Computed values

Q: What does HSE06 hybrid DFT give for ZnRh<sub>2</sub>NiC (space group No. 123)?
A: The lowest zone-centre optic mode frequency (negative when imaginary) is 105.3 cm⁻¹.

Task: estimate the vdW-DF2 result for Bi<sub>2</sub>SbS (space group No. 166).
Answer: lowest zone-centre optic mode frequency (negative when imaginary) -75.51 cm⁻¹